{"compound": "Ru(0001), with a quarter layer of O in hcp hollows (2×2)", "system": "band of the antisymmetric Ru-O stretch of O bonded to In and three Ru (2 modes per cell) at the reacting site after the step InMe3 → InMe2* + Me*, 1.0 nm² per periodic cell", "method": "rev-vdW-DF2", "remark": "not checked against measurements; the product may have lower forms", "IR intensity per cell from the dynamic dipole normal to the surface [km/mol]": 0.2}
{"compound": "amorphous InGaZnO4 with 6.9 OH per nm²", "system": "band of the antisymmetric deformation of SiH3 bonded to O (one mode per cell) at the reacting site before the step O-H* + O-SiH3* → (O)2SiH2* + H2 (earlier: SiH3(NiPr2) binds at O-H and loses NiPr2 as HNiPr2), 1.2 nm² cell", "method": "rev-vdW-DF2", "remark": "not checked against measurements; one small patch, and a learned potential made the glass", "IR intensity per cell from the dynamic dipole normal to the surface [km/mol]": 2.9}
{"compound": "ZB ZnS(110) at a coverage of 1 H2S per top-layer Zn (2/3 as H2S*, 1/3 as SH* + H*)", "system": "band of the scissor of SH2 bonded to Zn (3 modes per cell) at the reacting site before the step S-H* + MoO2Cl2 → S-MoO2Cl* + HCl, 1.2 nm² per periodic cell", "method": "PBEsol", "remark": "not checked against measurements", "IR intensity per cell from the dynamic dipole normal to the surface [km/mol]": 6.3}
{"compound": "(0001)-oriented β-Si3N4 with 6.0 OH and 6.0 NH surface species per nm²", "system": "band of the bend of NH bonded to two Si (mixed with the antisymmetric Si-N stretch of NH bonded to two Si; 2 modes per cell) at the reacting site after the step O-H* + HfCl4 → O-HfCl3* + HCl, 1.5 nm² per periodic cell", "method": "r²SCAN+rVV10", "remark": "not checked against measurements; the product may have lower forms", "IR intensity per cell from the dynamic dipole normal to the surface [km/mol]": 24}
{"compound": "hydroxylated α-cristobalite SiO2(101) (single silanols, 4.9 OH/nm²)", "system": "band of the antisymmetric Si-O stretch of O bonded to two Si (one mode per cell) at the reacting site after the step Si-O-H* + HfCl4 → Si-O-HfCl3* + HCl (earlier: SiCl4 binds at O-H and loses Cl as HCl, then H2O replaces the grafted group's Cl with OH, releasing HCl (three times)), 1.6 nm² per periodic cell", "method": "PBEsol", "remark": "not checked against measurements; the product may have lower forms; rough, from few k-points", "IIR per cell (in-plane, x + y) [km/mol]": 170}
{"compound": "Ge(100)-(2×1)-H phase with all dimers doubly occupied as H–Ge–Ge–H", "system": "band of the rock of CH3 bonded to N (mixed with the rock of CH3 bonded to C; rock of CH2 bonded to C and N; the higher in wavenumber of 2 such; one mode per cell) at the reacting site after the step Ge-H* + Hf(NEtMe)4 → Ge-NEtMe* + HfH(NEtMe)3, 1.3 nm² per periodic cell", "method": "rev-vdW-DF2", "remark": "not checked against measurements; the product may have lower forms", "IR intensity per cell from the dynamic dipole normal to the surface [km/mol]": 0.0}
{"compound": "fully H-covered Si(111) surface (one terminal H per first-layer Si)", "system": "band of the symmetric C-H stretch of CH3 bonded to Si (3 modes per cell) at the reacting site after the step Si-H* + SiMe3(NMe2) → Si-SiMe3* + HNMe2, 1.2 nm² per periodic cell", "method": "r²SCAN+rVV10", "remark": "not checked against measurements; the product may have lower forms", "IR intensity per cell from the dynamic dipole normal to the surface [km/mol]": 11}
{"compound": "hydroxylated monoclinic HfO2(-111) with terminal and bridging OH densities of 2.3 and 2.3 nm⁻² respectively", "system": "band of the O-H stretch of OH bonded to Hf (one mode per cell) at the reacting site before the step O-H* + O-MoO2Cl* → (O)2MoO2* + HCl (earlier: MoO2Cl2 binds at O-H and loses Cl as HCl), 1.3 nm² per periodic cell", "method": "rev-vdW-DF2", "remark": "not checked against measurements; other bonds also changed, which the equation doesn't show", "IR intensity per cell from the dynamic dipole normal to the surface [km/mol]": 9.9}